formula; space group; case; method; remark; result
rhombohedral Gd1 In1 S2; R3̄m, rhombohedral; -; DFT-r2SCAN; -; electron effective mass 1.01 mₑ
monoclinic Ag1 Au7 Cu1 Sn2; Cm, monoclinic; -; DFT-PBEsol; -; density of states within about 0.4 eV of the Fermi energy 0.319 states/eV per atom
cubic B12 Pu1; Fm3̄m, cubic; -; DFT (LDA); -; magnetic moment per atom 0.32 Bohr magnetons per atom
monoclinic F8 Ga2 Pd1; C2/m, monoclinic; under 2 GPa pressure; SCAN0; -; calculated bandgap energy 3.96 eV
Cs4RuO4; C2/m; -; MACE-MPA-0 (machine-learned potential); -; lowest Γ-point phonon frequency excluding acoustic modes (imaginary reported as negative) 47.88 1/cm
tetragonal C1 Cl1 Sb1; I4mm, tetragonal; under 1.5 GPa pressure; rVV10; -; stiffness matrix element C44 -4.75 GPa
tetragonal Cu1 Ga4 Ir3 La2; P4̄m2, tetragonal; ε_biax = -1% in the (110) plane; HSEsol; doubtful; E(ε) − E(0) 1.075 meV atom⁻¹
orthorhombic Ca1 O8 Sr1 Y4; Amm2, orthorhombic; ε_biax = -1.2% in the (001) plane; optB88-vdW; -; calculated E_g (direct) 3.111 eV
rhombohedral Bi1 Ga1 Mg2 O6; R3, rhombohedral; -; DFT-PBEsol; -; calculated E_g (direct) 1.439 eV
tetragonal Ga1 Hg1 Te2; I4/mcm, tetragonal; -; PET-MAD-S 1.6 (machine-learned potential); -; volume per atom 28.6 A^3/atom
tetragonal Hf1 Rb4 Se4; I4̄2m, tetragonal; ε_biax = +2.25% in the (001) plane; RS-DDH; -; calculated bandgap energy 4.21 eV
Zr2PdMn3Al2; P3m1; -; MACE-MPA-0 (machine-learned potential); without LO-TO splitting; maximum zone-center phonon frequency (no LO-TO splitting) 322 1/cm